- orthorhombic Cu2GeO3 (space group Cmc21): r2SCAN meta-GGA formation energy -1.01 eV/atom
- W10O29 (space group P2/m): r2SCAN+U formation energy -2.18 eV/atom [measured: formation enthalpy -16200 kJ/mol for W20O58, or -2.15 eV/atom (monoclinic)]